Simulation summary

rhombohedral CsLaIn2I6 (space group R3) | r2SCAN (remark: without LO-TO splitting) | maximum zone-center phonon frequency (no LO-TO splitting): 126 cm^-1
orthorhombic W5Ag (space group Cmmm), biaxially strained by +1% in the (001) plane | HISS | density of states N(E) averaged over approximately EF ± 0.2 eV: 0.529 states/eV per atom | E_strain: 5.383 meV atom⁻¹ | average in-plane normal stress (+ tensile, − compressive): 5.054 GPa
1T-MnSe2 (space group P-3m1), +1.5% biaxial strain in the (0001) plane | r²SCAN+rVV10+SOC | density of states N(E) averaged over approximately EF ± 0.2 eV: 0.279 states/eV per atom | largest local spin magnetic moment μ_spin: 3.487 Bohr magnetons | highest atom-resolved orbital moment mL in absolute value: 0.024 Bohr magnetons; vs lab value: unstrained MnSe2 (cubic, Pa-3): ordered moment = 5 μB (for Mn, 4.2 K)
orthorhombic CrMoRu (space group Imma) | revTPSS (remark: doubtful: it includes the strain energy of another functional's geometry) | E_form: 0.25 eV per atom
tetragonal ordered In0.2Al0.8P (space group I-4) | PBEsol | E_form: -0.50 eV per atom
YZrZn2 (space group P4/mmm) | SevenNet-0 (machine-learned potential) | GH: 16.28 GPa | E_Hill: 45.66 GPa | elastic stiffness constant C11: 98.91 GPa | elastic stiffness constant C12: 72.19 GPa | elastic stiffness constant C13: 71.76 GPa | elastic stiffness constant C33: 80.63 GPa
orthorhombic YMoN3 (space group Ama2), biaxially strained by -1.5% in the (010) plane | HSE06 | calculated E_gap: 1.94 eV
rhombohedral AlBP2 (space group R3m) | PBEsol on HSE06 bands with spin–orbit coupling | 300 K electron mobility averaged over x, y and z: 537.8 cm²/Vs | basal-plane electron mobility at 300 K: 475.4 cm²/Vs
orthorhombic Sr3AsP (space group Pmmn) | SevenNet-0 (machine-learned potential) | mean atomic volume: 32.7 Å³ per atom
rhombohedral Sn3AsO4F3 (space group R3) | vdW-DF2 | mean atomic volume: 19.8 Å³ per atom
rhombohedral Mg3Cd4S5Se2 (space group R3m) | r2SCAN | E_form: -1.13 eV per atom
tetragonal NbPd4 (space group I4/m) | MACE-MPA-0 (machine-learned potential) | mean atomic volume: 15.8 Å³ per atom